First-principles data

compound  system  theory  remark  result
surface reaction CCHCHCHC(ads) → CHCHCHC(ads) + C(ads) on the Si/Ti-terminated (131) face of C54-TiSi$_2$ (lattice parameters a < b < c)  -  r2SCAN+rVV10//rev-vdW-DF2  the same calculation in rev-vdW-DF2 missed its lab check  forward barrier E$_a$,fwd, referenced to the adsorbed reactant 1.85 eV
loss of one H atom from adsorbed CHOH to the Ir(111) surface, leaving COH* and H*  -  rev-vdW-DF2  this method missed its lab check  forward barrier E$_a$,fwd, referenced to the adsorbed reactant 0.34 eV
the reaction Sc(MeCp)3* → Sc(cyclo[C(CH2)CHCHCHCH])(MeCp)2* + H* on Al/Sc-terminated Al3Sc(111)  -  rev-vdW-DF2  this method missed its lab check  forward barrier E$_a$,fwd, referenced to the adsorbed reactant 1.21 eV; apparent activation barrier, referenced to the gas-phase reactant -0.42 eV
transfer of the cyclo-C(CHCH$_3$)CHCHCHCH ligand from the Co adatom of Co(cyclo-C(CHCH$_3$)CHCHCHCH)* to the Co(0001) surface  -  optB88-vdW//rev-vdW-DF2  the same calculation in rev-vdW-DF2 missed its lab check  forward barrier E$_a$,fwd, referenced to the adsorbed reactant 0.18 eV
HCOOH* dissociation into HCO* and OH* on Cl-precovered Mo(110) (8.9 Cl/nm²)  slab cell with a surface area of 1.12 nm²  rev-vdW-DF2  this method missed its lab check on clean surfaces' barriers; the layer rearranges into a higher form than its reference, and a lower one may exist  forward barrier E$_a$,fwd, referenced to the adsorbed reactant 0.89 eV; reverse activation barrier from the separately adsorbed products 1.60 eV; apparent activation barrier, referenced to the gas-phase reactant 0.65 eV
elementary step Al(N(CH$_3$)$_2$)2(C5H5)* → Al(N(CH$_3$)$_2$)2* + C5H5* over CoAl(110) with mixed Al/Co termination  -  RPBE//rev-vdW-DF2  the program warned about an electronic state  forward barrier E$_a$,fwd, referenced to the adsorbed reactant 0.13 eV
splitting of cyclo[CH(SiH)CHCHCHCH]* into cyclopentadienyl* and SiH* on CsCl-type RuSi(110) with mixed Ru/Si termination  -  optB88-vdW//rev-vdW-DF2  the same calculation in rev-vdW-DF2 missed its lab check; the saddle has no imaginary mode on a rigid slab  forward barrier E$_a$,fwd, referenced to the adsorbed reactant 0.72 eV
cyclo[CCCH$_2$CH$_2$CCHCH$_2$CH]* + * → cyclo[CCCH$_2$CH$_2$CCCH$_2$CH]* + H* over Ru(0001)  -  r2SCAN+rVV10//rev-vdW-DF2  the same calculation in rev-vdW-DF2 missed its lab check  forward barrier E$_a$,fwd, referenced to the adsorbed reactant 0.22 eV
the reaction Al(CH3CH(CH2)CH3)3* → Al(CH3CH(CH2)CH3)2* + CH3CH(CH2)CH3* on Al-terminated Al3Ta(110)  -  r2SCAN+rVV10//rev-vdW-DF2  the same calculation in rev-vdW-DF2 missed its lab check  forward barrier E$_a$,fwd, referenced to the adsorbed reactant 0.04 eV; apparent activation barrier, referenced to the gas-phase reactant -1.27 eV
the reaction CH3C(O)CHCCH* → CH2C(O)CHCCH* + H* on Al/Ir-terminated IrAl(110)  -  r2SCAN+rVV10//rev-vdW-DF2  the same calculation in rev-vdW-DF2 missed its lab check  forward barrier E$_a$,fwd, referenced to the adsorbed reactant 1.07 eV
reaction Ta(NH3)Cp(CO)2* → Ta(NH3)Cp(CO)* + CO* on N-terminated ε-TaN(10-11)  -  r2SCAN+rVV10//rev-vdW-DF2  the same calculation in rev-vdW-DF2 missed its lab check; a bond is so stretched that an adsorbate may be little more than its pieces; a pose with a barely broken bond is lower; the barrier may be far too high, as the path may not begin at the reactant's lowest pose; an earlier saddle may be higher  forward barrier E$_a$,fwd, referenced to the adsorbed reactant 0.40 eV
reaction Ni(CH2CHCH2)(Cp)* → Ni(CH2CHCH2)* + (Cp)* on Al/Ni-terminated NiAl(110) precovered with 2.1 CH2CHCH2 per nm²  slab cell with a surface area of 0.94 nm²  r2SCAN+rVV10//rev-vdW-DF2  the same calculation in rev-vdW-DF2 missed its lab check on clean surfaces' barriers; a lower path may have been missed; DFT didn't follow the whole path  forward barrier E$_a$,fwd, referenced to the adsorbed reactant 1.29 eV; apparent activation barrier, referenced to the gas-phase reactant 0.51 eV